Calculated properties

CuAlTe2 [R-3m], neutral Al-on-Te antisite, 28-atom cell by MS2 → density of states within about 0.4 eV of the Fermi energy 0.308 states/eV per atom
δ1-molybdenum mononitride, (11-20) surface, film 5.7 angstroms in thickness by GGA-PBE → E$_{vac}$ − E$_{F}$ 4.35 eV; vs experiment: MoN (phase not stated): work function = 5.33 eV (capacitor top electrode material)
W$_{6}$Mo [C2/m], (110) surface, film 4.3 angstroms in thickness by revPBE → E$_{vac}$ − E$_{F}$ 4.14 eV
PtCuAl$_{2}$ [P2$_{1}$] by GGA-PBEsol → formation energy per atom -0.65 eV atom⁻¹
PtIr [R-3m] by PET-OMAD-S (machine-learned potential) → formation energy per atom 0.06 eV atom⁻¹
CdSiN$_{2}$ [R3m], (11-20) surface, film 9.5 angstroms in thickness by GGA-PBE → surface energy 0.17 J/m^2
BiSbTe$_{3}$ [R3m], 2D form, N = 3 layers by HSE06@PBE (remark: doubtful) → electron affinity 4.16 eV
WSn$_{2}$ [P6$_{2}$22] by r2SCAN+rVV10 (remark: doubtful: it includes the strain energy of another functional's geometry) → formation energy per atom 0.50 eV atom⁻¹
Mg$_{2}$ZnO$_{3}$ [P2/m], indium incorporated on the zinc sublattice (In$_{\mathrm{Zn}}$), 25% In substitution by SCAN → computed largest E$_{g}$ near the Fermi energy 2.787 eV, computed HOMO-LUMO gap 0.000 eV
NaPO$_{2}$ [Imm2] by GGA-PBEsol → mean clamped-ion dielectric constant 3.123, static refractive index n(0) averaged over directions 1.767
Zr$_{2}$AlC MAX phase, (11-20) surface, film 4.9 angstroms in thickness by GGA-PBEsol (remark: doubtful: it includes the strain energy of another functional's geometry) → surface energy 2.24 J/m^2
LaY$_{3}$Zr$_{4}$O$_{14}$ [R-3m] by GGA-PBE → atomic volume 13.6 Å3/atom